Computed values

Ba3Ag (P4/mmm) by DFT (r2SCAN) → Pugh ratio (K/G) 1.69, speed of sound (longitudinal) 2.34 km s⁻¹, S-wave velocity V<sub>S</sub> 1.34 km s⁻¹, average acoustic velocity 1.49 km s⁻¹, characteristic Debye temperature Θ 121 K, minimum phonon thermal conductivity 0.21 W/m-K
Sn<sub>2</sub>GaNb<sub>5</sub> (I4/mcm) by DFT (r2SCAN) (remark: metallic, and in good metals electrons carry most of the heat) → Pugh ratio (K/G) 2.00, speed of sound (longitudinal) 5.67 km s⁻¹, S-wave velocity V<sub>S</sub> 3.11 km s⁻¹, average acoustic velocity 3.47 km s⁻¹, characteristic Debye temperature Θ 391 K, minimum phonon thermal conductivity 0.95 W/m-K